r²SCAN+rVV10//rev-vdW-DF2 gives the splitting of surface-bound Ta(CH₃)₃Cl₂ into adsorbed Ta(CH₃)₃Cl and one chlorine adatom on the silicon-terminated (101̄2) face of TaSi₂ precovered with 13.8 hydrogen atoms per square nanometer (surface cell area 1.53 nm²) (remark: the same calculation in rev-vdW-DF2 missed its lab check on clean surfaces' barriers; the surface itself rearranges) a forward activation barrier from the adsorbed reactant of 1.03 eV and an ETS − E(gas-phase reactant) of 0.41 eV. RPBE//rev-vdW-DF2 predicts that the reaction Cu(hfac)(cod)* → Cu(hfac)* + cod* on Al-terminated θ-CuAl2(001) precovered with 21.9 Cu per nm² (1.83 nm² cell, cod: 1,5-cyclooctadiene, hfac: hexafluoroacetylacetonate) (remark: the surface itself rearranges; the layer rearranges into a lower form than its reference; an adsorbed state may be short-lived; it may split as it lands; the barrier may be far too high, as the path may not begin at the reactant's lowest pose; counts from the reactant's rearranged layer; the top may be too high, as its layer is in a higher form than the reactant's; the layer is metastable; only an estimate, as no saddle converged; the reactant is unbound in this method, so this means little) has a forward activation barrier from the adsorbed reactant of 0.41 eV. RPBE//rev-vdW-DF2 predicts that the reaction H2* → 2 H* on Si-terminated PtSi(011) (axes b < a < c) precovered with 5.1 CH3 per nm² (surface cell area 1.58 nm²) has a forward activation barrier from the adsorbed reactant of 1.04 eV, a transition-state energy relative to the separately adsorbed products of 0.59 eV, an ETS − E(gas-phase reactant) of 1.06 eV and a coverage-induced shift of the transition-state energy from its clean-surface value, both relative to the gas phase of 0.55 eV. rev-vdW-DF2 predicts that AlCl₃* dissociating to AlCl₂* + Cl* on Al/Ni-terminated NiAl(110) at 2.4 acac/nm² (1.64 nm² cell, acac: acetylacetonate) (remark: this method missed its lab check on clean surfaces' barriers; the saddle has no imaginary mode on a rigid slab) has a forward activation barrier from the adsorbed reactant of 0.18 eV and an ETS − E(gas-phase reactant) of -1.55 eV. optB88-vdW//rev-vdW-DF2 gives the reaction CH4* → CH3* + H* on Ru/Si-terminated CsCl-type RuSi(110) precovered with 8.2 CH3 per nm² (surface cell area 0.97 nm²) (remark: the same calculation in rev-vdW-DF2 missed its lab check on clean surfaces' barriers; the surface itself rearranges; the barrier may be too high, as the path starts above the reactants' lowest state; the layer rearranges into a higher form than its reference, and a lower one may exist) a forward activation barrier from the adsorbed reactant of 2.03 eV. optB88-vdW//rev-vdW-DF2 predicts that the reaction AlH₃(N(CH₃)₃)* → AlH₃* + N(CH₃)₃* on Rh(111) carrying 11.9 preadsorbed Al per nm² (surface cell area 1.01 nm²) (remark: the same calculation in rev-vdW-DF2 missed its lab check on clean surfaces' barriers; the barrier may be too high, as the path starts above the reactants' lowest state; the saddle has no imaginary mode on a rigid slab; the surface itself rearranges; the layer rearranges into a higher form than its reference, and a lower one may exist; the search may have missed a lower arrangement of the layer; the saddle is mainly another motion than the bond's breaking; further bonds break past the saddle) has a forward activation barrier from the adsorbed reactant of 0.53 eV and an ETS − E(gas-phase reactant) of -1.13 eV. RPBE//rev-vdW-DF2 gives the reaction IrCl(CO)3* → Ir(CO)3* + Cl* on Ir(111) precovered with 15.5 Zn per nm² (1.03 nm² cell) (remark: it may split as it lands; DFT didn't follow the whole path) a forward activation barrier from the adsorbed reactant of 0.15 eV. r²SCAN+rVV10//rev-vdW-DF2 predicts that the bond scission of adsorbed Ni(CH₂CHCH₂)₂ that gives Ni(CH₂CHCH₂)* and CH₂CHCH₂* on the Al-terminated (101̄1) surface of Ni₂Al₃ (remark: the same calculation in rev-vdW-DF2 missed its lab check) has a forward activation barrier from the adsorbed reactant of 0.25 eV and an ETS − E(gas-phase reactant) of -3.20 eV. rev-vdW-DF2 predicts that breakdown of Si(CH₃)₃ already adsorbed on cobalt (0001) into Si(CH₃)₂* and CH₃* (remark: this method missed its lab check) has a forward activation barrier from the adsorbed reactant of 0.39 eV. RPBE//rev-vdW-DF2 predicts that MoCl₄* → MoCl₃* + Cl* on the Si-terminated Mo₅Si₃(110) surface (remark: a bond is so stretched that an adsorbate may be little more than its pieces; the path may not begin at the reactant's pose; it probably has a faster way to split) has a forward activation barrier from the adsorbed reactant of 0.01 eV. optB88-vdW//rev-vdW-DF2 predicts that SiH₂Cl₂* → SiHCl₂* + H* on Cl-precovered Ni/Si-terminated NiSi(111) (6.9 Cl/nm²) (surface cell area 1.16 nm²) (remark: the same calculation in rev-vdW-DF2 missed its lab check on clean surfaces' barriers) has a forward activation barrier from the adsorbed reactant of 0.85 eV and an ETS − E(gas-phase reactant) of 0.36 eV. r²SCAN+rVV10//rev-vdW-DF2 predicts that the dissociation of adsorbed CH₂CCHCCH to adsorbed CH₂CCHCC and H on Sc/Si-terminated ScSi(010) (unit cell with c < a < b) (remark: the same calculation in rev-vdW-DF2 missed its lab check) has a forward activation barrier from the adsorbed reactant of 1.61 eV and an ETS − E(gas-phase reactant) of -2.21 eV. optB88-vdW//rev-vdW-DF2 predicts that the reaction SiH3CH3* → CH3* + SiH3* on Si-terminated tetragonal WSi2(112) precovered with 4.8 CH3 per nm² (surface cell area 1.24 nm²) (remark: the same calculation in rev-vdW-DF2 missed its lab check on clean surfaces' barriers; the surface itself rearranges; the layer rearranges into a higher form than its reference, and a lower one may exist; DFT didn't follow the whole path; further bonds break past the saddle) has a forward activation barrier from the adsorbed reactant of 1.97 eV, a transition-state energy relative to the separately adsorbed products of 1.15 eV, an ETS − E(gas-phase reactant) of 1.66 eV and a coverage-induced shift of the transition-state energy from its clean-surface value, both relative to the gas phase of 0.71 eV. RPBE//rev-vdW-DF2 gives SiBr₂* dissociation to SiBr* + Br* over Si-terminated HfSi(210) (lattice constants b < c < a) a forward activation barrier from the adsorbed reactant of 0.11 eV and an ETS − E(gas-phase reactant) of -1.75 eV. r²SCAN+rVV10//rev-vdW-DF2 gives the reaction cyclo[CH2CH2CH2CH2CH]* → cyclo[CH2CH2CH2CHCH]* + H* on Al/Ru-terminated RuAl(110) (remark: the same calculation in rev-vdW-DF2 missed its lab check; the slab's lower magnetic state isn't used) a forward activation barrier from the adsorbed reactant of 0.07 eV. r²SCAN+rVV10//rev-vdW-DF2 predicts that ScI₃* dissociation to ScI₂* and I* on the Al/Sc-terminated Al₃Sc(111) surface at a preadsorbed CH₃ coverage of 8.6 nm⁻² (surface cell area 1.16 nm²) (remark: the same calculation in rev-vdW-DF2 missed its lab check on clean surfaces' barriers) has a forward activation barrier from the adsorbed reactant of 1.64 eV and an ETS − E(gas-phase reactant) of 0.09 eV. r²SCAN+rVV10//rev-vdW-DF2 gives the reaction HCOOH* → HCO* + OH* on Ru(0001) precovered with 2.5 acac per nm² (1.59 nm² cell, acac: acetylacetonate) (remark: the same calculation in rev-vdW-DF2 missed its lab check on clean surfaces' barriers) a forward activation barrier from the adsorbed reactant of 0.18 eV. optB88-vdW//rev-vdW-DF2 predicts that the surface step Co(CO)(NO)(ads) → Co(NO)(ads) + CO(ads) on Al/Co-terminated CoAl(110) with a preadsorbed O coverage of 11.0 nm⁻² (surface cell area 0.91 nm²) (remark: the same calculation in rev-vdW-DF2 missed its lab check on clean surfaces' barriers; the surface itself rearranges; the program warned about an electronic state) has a forward activation barrier from the adsorbed reactant of 0.52 eV. RPBE//rev-vdW-DF2 gives the reaction MoCl₄* → MoCl₃* + Cl* on Si-terminated Mo₃Si(110) precovered with 7.4 CH₃ per nm² (surface cell area 1.35 nm²) (remark: the layer has a lower arrangement that the search missed; the layer rearranges into a higher form than its reference, and a lower one may exist; the reactant is unbound in this method, so this means little) a forward activation barrier from the adsorbed reactant of 3.83 eV. optB88-vdW//rev-vdW-DF2 gives AlI₃* → AlI₂* + I* on Cl-precovered Al/Rh-terminated RhAl(110) (5.9 Cl/nm²) (surface cell area 1.01 nm²) (remark: the same calculation in rev-vdW-DF2 missed its lab check on clean surfaces' barriers; an adsorbate has partly split; a ligand has nearly left the adsorbed molecule; the saddle has no imaginary mode on a rigid slab) a forward activation barrier from the adsorbed reactant of 0.34 eV. rev-vdW-DF2 gives the reaction Mo(CH2CHCHCH2)2* → Mo(CH2CHCHCH2)(CH2CHCHCH)* + H* on Mo(110) (remark: this method missed its lab check) a forward activation barrier from the adsorbed reactant of 0.58 eV. r²SCAN+rVV10//rev-vdW-DF2 gives the reaction Mo(NH3)P(PF3)3* → MoP(PF3)3* + NH3* on Mo/N-terminated β-Mo2N(001) (remark: the same calculation in rev-vdW-DF2 missed its lab check) a forward activation barrier from the adsorbed reactant of 0.14 eV. RPBE//rev-vdW-DF2 gives the reaction Si₂Cl₆* → SiCl₂SiCl₃* + Cl* on Si-terminated IrSi(011) (axes b < a < c) precovered with 10.2 P per nm² (surface cell area 1.57 nm²) (remark: the saddle has no imaginary mode on a rigid slab; DFT didn't follow the whole path; the reactant is unbound in this method, so this means little) a forward activation barrier from the adsorbed reactant of 1.02 eV. optB88-vdW//rev-vdW-DF2 predicts that CH₃CHCH₂(a) → CH₃CCH₂(a) + H(a) on Ti₅Si₃(0001)-Si/Ti (remark: the same calculation in rev-vdW-DF2 missed its lab check; the program warned about an electronic state) has a forward activation barrier from the adsorbed reactant of 0.77 eV and an ETS − E(gas-phase reactant) of -1.05 eV.